DFT results

At the r2SCAN on r2SCAN+rVV10 geometries level, a C atom (in CH3Ga; bonded to 3 H and Ga) of the adsorbed product of the step O-H* + O-GaMe2* → (O)2GaMe* + CH4 (earlier: GaMe3 binds at O-H and loses Me as CH4) on (0001)-oriented wurtzite-phase ZnO, surface-hydroxylated to 5.6 bridging OH groups/nm² (adsorbed at a surface density of 0.92 × 10¹⁴ per cm²) (remark: the slab has an unscreened polarization field; the product may have lower forms) shows a Bader charge of C (ground state) of -0.42 e, a Bader charge of C (with the core hole, counting its charge) of -1.20 e and an adsorbate's gain of Bader electrons with the core hole (which overstates the charge transfer) of 0.26. At the r2SCAN on r2SCAN+rVV10 geometries level, a C atom (in CH4AlO; bonded to 3 H and Al) of the adsorbed product of the step O-AlMe2* + H2O → O-AlMe(OH)* + CH4 (earlier: AlMe3 monomer binds at O-H and loses Me as CH4) on hydroxylated hexagonal La2O3(0001), with 10.0 OH per nm² (coverage 0.83 per nm²) (remark: one of several forms of this termination; the surface is metastable, as it has a lower form; the product may have lower forms; a little less sure, as it converged slowly) shows a Bader charge of C (with the core hole, counting its charge) of -1.35 e and an adsorbate's gain of Bader electrons with the core hole (which overstates the charge transfer) of 0.12. According to r2SCAN on r2SCAN+rVV10 geometries, a C atom (bonded to O and Co, and to N of the surface; one of 2 alike) of intact adsorbed dicobalt hexacarbonyl tert-butylacetylene on bare β-Si3N4(0001) (coverage 0.67 per nm²) (remark: the surface is metastable, as it has a lower form; partly dissociated, with a bond stretched by over 18%; at best metastable, as a reacted form is lower; a bond of the surface opens; less sure, as electrons probably drifted into a level that the hole pulls down) has a Bader charge of C (with the core hole, counting its charge) of 0.17 e and an adsorbate's gain of Bader electrons with the core hole (which overstates the charge transfer) of 1.19. At the r2SCAN on r2SCAN+rVV10 geometries level, a C atom (bonded to 2 H, C and Si) of intact adsorbed (3-aminopropyl)triethoxysilane on clean Cu(111) surface (adsorbed at a surface density of 0.67 × 10¹⁴ per cm²) shows a Bader charge of C (ground state) of -0.70 e, a Bader charge of C (with the core hole, counting its charge) of -1.39 e and an adsorbate's gain of Bader electrons with the core hole (which overstates the charge transfer) of 0.31. According to r2SCAN on r2SCAN+rVV10 geometries, a C atom (bonded to 3 H and N; C-N 1.46 Å) of intact adsorbed Hf(NEtMe)4 on Ru(0001) surface with a 1/4 ML p(2×2) oxygen adlayer in hcp hollow sites (adsorbed at a surface density of 0.57 × 10¹⁴ per cm²) has a Bader charge of C (ground state) of 0.34 e. At the r2SCAN on r2SCAN+rVV10 geometries level, a C atom (in C8H13Pt; bonded to 3 H and Pt, and to 2 Ta of the surface) of reacted Pt(MeCp)Me3 (split into C8H13Pt (on Ta) and CH3 (on Ta)) on clean Ta(110) surface (adsorbed at a surface density of 0.81 × 10¹⁴ per cm²) (remark: other products may be lower) shows a Bader charge of C (ground state) of -0.47 e, a Bader charge of C (with the core hole, counting its charge) of -1.19 e and an adsorbate's gain of Bader electrons with the core hole (which overstates the charge transfer) of 0.73. According to r2SCAN on r2SCAN+rVV10 geometries, a C atom (bonded to 3 H and N; the lower in binding energy of 2 such) of intact adsorbed 1,3-dimethylimidazol-2-ylidene on hydroxylated monoclinic ZrO2(-111), with 4.5 bridging OH per nm² (coverage 0.75 per nm²) (remark: a bond of the surface opens) has a Bader charge of C (ground state) of 0.32 e, a Bader charge of C (with the core hole, counting its charge) of -0.76 e and an adsorbate's gain of Bader electrons with the core hole (which overstates the charge transfer) of 0.11. At the r2SCAN on r2SCAN+rVV10 geometries level, a C atom (bonded to O and W, and to 3 W of the surface; C-O 1.27 Å, C-W 2.23 Å, C-surface W 2.08 to 2.65 Å) of intact adsorbed W(CO)6 on clean W(110) surface (adsorbed at a surface density of 0.88 × 10¹⁴ per cm²) (remark: partly dissociated, with a bond stretched by over 18%; at best metastable, as a reacted form is lower) shows a Bader charge of C (ground state) of 0.09 e, a Bader charge of C (with the core hole, counting its charge) of -0.55 e and an adsorbate's gain of Bader electrons with the core hole (which overstates the charge transfer) of 1.06. At the r2SCAN on r2SCAN+rVV10 geometries level, a C atom (bonded to 3 H and C; one of 6 alike) of intact adsorbed SiH2(NHtBu)2 on bare (001) surface of C54-TiSi2 (adsorbed at a surface density of 0.64 × 10¹⁴ per cm²) (remark: the thin slab distorts; the surface is metastable, as it has a lower form; at best metastable, as a reacted form is lower) shows a Bader charge of C (ground state) of 0.02 e and a range of the initial-state C 1s shifts over the like atoms (highest less lowest) of 0.74 eV. At the r2SCAN on r2SCAN+rVV10 geometries level, a C atom (in a molecule with no bond to the surface; bonded to H, 2 C and Ru; one of 10 alike) of intact adsorbed RuCp2 on hydroxyl-covered (0001) face of alpha-Al2O3 bearing 15.3 bridged OH groups per square nanometre (adsorbed at a surface density of 0.73 × 10¹⁴ per cm²) shows a Bader charge of C (ground state) of -0.08 e, a Bader charge of C (with the core hole, counting its charge) of -1.23 e, an adsorbate's gain of Bader electrons with the core hole (which overstates the charge transfer) of 0.05 and a range of the initial-state C 1s shifts over the like atoms (highest less lowest) of 0.22 eV. According to r2SCAN on r2SCAN+rVV10 geometries, a C atom (bonded to 3 H and C; one of 6 alike) of intact adsorbed Mo(NtBu)2(NMe2)2 on clean Mo(110) surface (adsorbed at a surface density of 0.65 × 10¹⁴ per cm²) (remark: at best metastable, as a reacted form is lower) has a Bader charge of C (ground state) of -0.01 e, a Bader charge of C (with the core hole, counting its charge) of -1.10 e, an adsorbate's gain of Bader electrons with the core hole (which overstates the charge transfer) of 0.58 and a range of the initial-state C 1s shifts over the like atoms (highest less lowest) of 0.33 eV. According to DFT (r2SCAN), carbon diffusing interstitially in Re (space group P63/mmc) (at the highest-energy saddle point for 3D diffusion, C coordinated by 4 Re) has a Bader charge of C of -1.04 e and a Bader volume of C of 7.7 Å³. According to r2SCAN on r2SCAN+rVV10 geometries, a C atom (in CHO2Ru; bonded to H and 2 O) of the adsorbed product of the step O-Ru(C5H5)* + HCOOH → O-Ru(O2CH)* + CpH (earlier: RuCp2 binds at O-H and loses Cp as CpH) on low-cristobalite SiO2 (101) facet terminated by single silanols at 4.9/nm² (adsorbed at a surface density of 0.61 × 10¹⁴ per cm²) (remark: the product may have lower forms; less sure, as electrons probably drifted into a level that the hole pulls down) has a Bader charge of C (with the core hole, counting its charge) of 0.40 e, a local spin moment of C (with the core hole) of -0.12 μB and an adsorbate's gain of Bader electrons with the core hole (which overstates the charge transfer) of 0.30. According to r2SCAN on r2SCAN+rVV10 geometries, a C atom (bonded to H and 2 O) of intact adsorbed HCOOH on amorphous HfO2 with a surface fluorine density of 6.7 nm⁻² (adsorbed at a surface density of 0.84 × 10¹⁴ per cm²) (remark: one small patch, and a learned potential made the glass; the surface is metastable, as it has a lower form; at best metastable, as a reacted form is lower; a bond of the surface opens) has a Bader charge of C (ground state) of 1.65 e. According to r2SCAN on r2SCAN+rVV10 geometries, a C atom (bonded to 3 H and Ga; one of 3 alike) of intact adsorbed GaMe3 on bare TiO2 anatase (101) surface (adsorbed at a surface density of 0.86 × 10¹⁴ per cm²) has a Bader charge of C (ground state) of -0.41 e, a Bader charge of C (with the core hole, counting its charge) of -1.24 e, an adsorbate's gain of Bader electrons with the core hole (which overstates the charge transfer) of 0.13 and a range of the initial-state C 1s shifts over the like atoms (highest less lowest) of 0.28 eV. According to r2SCAN on r2SCAN+rVV10 geometries, a C atom (in C11H10Co2O5; bonded to O and Co; one of 5 alike) of the adsorbed product of the step CCTBA → CO* + C11H10Co2O5* (CCTBA dissociates at its Co-C bond) on clean Al(111) surface (adsorbed at a surface density of 0.91 × 10¹⁴ per cm²) (remark: the product may have lower forms) has a Bader charge of C (ground state) of 0.93 e, a Bader charge of C (with the core hole, counting its charge) of 0.25 e, an adsorbate's gain of Bader electrons with the core hole (which overstates the charge transfer) of 0.90 and a range of the initial-state C 1s shifts over the like atoms (highest less lowest) of 0.46 eV.